Simulation summary

We ran DFT-PBEsol on the indium gallium antimonide InGa6Sb7 (R3m) and found that its computed energy gap is 0.00 eV.
When the Sr-Zn-Ga-Sn compound Sr2Zn4Ga3Sn (P-4m2) (ε_biax = -1.2% in the (110) plane) is calculated with DFT-r2SCAN, the computed energy gap is 0.00 eV.
When the Ti-Fe-Co-Ni compound TiFe2CoNi (P4mm) (constrained to the MnFe2CoNi lattice) is calculated with DFT-PBEsol, the average DOS within approximately ±0.2 eV of the Fermi level is 1.272 states/eV per atom, the spin polarisation near the Fermi level is 16.00 % and the largest local magnetic moment (spin contribution) is 2.220 μB.
When CH6N4O4 (P21/c) (at p = 8 GPa) is calculated with HSE06+D3, the computed energy gap is 3.14 eV.
When Rb3TaSe3Te (Cmc21) is calculated with DFT-PBEsol, the average volume per atom is 36.8 Å^3/atom.
When the nickel zirconium oxide NiZrO3 (R-3) is calculated with HSE12s, the largest local magnetic moment (spin contribution) is 1.811 μB.
We ran DFT-PBEsol on SrSnTeO6 (P312) and found that its incompressibility is 95 GPa.
We ran PET-MAD-S 1.6 (machine-learned potential) on the Ta-Pt compound Ta2Pt3 (Cmcm) and found that its ΔE_f is -0.70 eV per atom.
We ran rev-vdW-DF2 on the lithium molybdenum telluride Li2MoTe4 (I-42m) (remark: doubtful: the gap is so narrow that the bands may be crossed or inverted) and found that its computed energy gap is 0.09 eV.
When orthorhombic SrMoO3 (-0.75% [001] uniaxial strain) is calculated with HSE12+SOC (remark: doubtful), the average DOS within approximately ±0.2 eV of the Fermi level is 0.327 states/eV per atom.
When V2TiSe4Te2 (P-6m2) is calculated with rev-vdW-DF2, the average volume per atom is 22.6 Å^3/atom.
We ran HSE06+D3(BJ) on the mercury fluoride HgF (I4/mmm) and found that its computed energy gap is 1.91 eV.
We ran DFT (LDA) on the Co-Pd-Pt-Ni compound Co2PdPtNi8 (C2/m) and found that its average DOS within approximately ±0.4 eV of the Fermi level is 1.441 states/eV per atom, its spin polarisation near the Fermi level is -62.96 % and its largest local magnetic moment (spin contribution) is 1.709 μB.
When Tl2BiSbO8 (Immm) is calculated with DFT-PBEsol, the computed energy gap is 0.00 eV.
When Pb3Cd2S2Te3 (Cm) is calculated with PET-OMAD-S (machine-learned potential), the incompressibility is 47 GPa.
When InCu5Sn2 (Pmm2) is calculated with DFT-r2SCAN, the ΔE_f is 0.11 eV per atom.
We ran DFT-PBEsol on the tantalum molybdenum silicide Ta4MoSi3 (I4/mcm) and found that its average DOS within approximately ±0.4 eV of the Fermi level is 0.549 states/eV per atom.
We ran DFT-r2SCAN on Mg6SnSiO2 (P4/mmm) and found that its ΔE_f is -1.14 eV per atom.
When the Sc-Cr-Co compound Sc2CrCo3 (R-3m) is calculated with DFT-PBEsol, the ΔE_f is -0.30 eV per atom.
When the cobalt nickel indium antimonide CoNiInSb (Pmma) (ε_biax = +3% in the (100) plane) is calculated with DFT-PBEsol, the average volume per atom is 17.3 Å^3/atom.
We ran DFT-r2SCAN on BaAg2SiO3Se (Cmm2) (ε_biax = -1% in the (100) plane) (remark: doubtful) and found that its hole effective mass m_h* harmonically averaged over directions is 1.402 m0.
When ZrPt2Se6 (C2/m) (+2.4% biaxial strain in the (001) plane) is calculated with HSE06+D3, the computed minimum direct energy gap is 1.198 eV and the hole effective mass m_h* harmonically averaged over directions is 0.469 m0.
We ran DFT-HSE06 on CaAuAs (P-62m) and found that its computed energy gap is 0.00 eV.
When the chromium tantalum tungsten nitride Cr2TaWN4 (P3m1) is calculated with DFT-PBEsol, the average volume per atom is 11.0 Å^3/atom.
We ran HSEsol on the U-Co-Ga compound UCoGa5 (P4/mmm) and found that its largest local magnetic moment (spin contribution) is 2.166 μB.
When the Ta-Cu-Co-Ni compound Ta2CuCo3Ni2 (Cmmm) is calculated with mBEEF, the average DOS within approximately ±0.2 eV of the Fermi level is 0.351 states/eV per atom.
When Hf2ReS3Se3 (Cm) (ε_biax = +1% in the (001) plane) is calculated with HSE06+D3(BJ), the average volume per atom is 20.7 Å^3/atom.
We ran SOGGA11 on the Fe-Pt-Zn compound FePt4Zn (P4/mmm) and found that its average DOS within approximately ±0.2 eV of the Fermi level is 0.617 states/eV per atom, its spin polarisation near the Fermi level is -20.83 % and its largest local magnetic moment (spin contribution) is 2.989 μB.
We ran DFT-r2SCAN on the Sr-Pd-Cu compound SrPd3Cu2 (P6/mmm) and found that its ΔE_f is -0.40 eV per atom.
We ran HSE06+D3 on CTe2 (P42/mnm) and found that its computed energy gap is 1.66 eV.
We ran EAM (force field) on MoAgPt (Cmmm) (remark: doubtful: it relaxed to a cell whose proportions differ from the given one's by over 8%) and found that its arithmetic mean of the Voigt and Reuss shear moduli is 32.60 GPa, its isotropic Young's modulus in the Voigt–Reuss–Hill (VRH) scheme is 90.55 GPa, its VRH Poisson's ratio is 0.389, its polycrystalline longitudinal sound velocity is 3.608 km s⁻¹, its transverse sound velocity v_t of the polycrystalline aggregate is 1.538 km s⁻¹ and its θ_D from elastic constants is 205.3 K.
When the Ni-Au-In-Bi compound NiAu3InBi (P3m1) is calculated with DFT (LDA), the average DOS within approximately ±0.2 eV of the Fermi level is 0.376 states/eV per atom.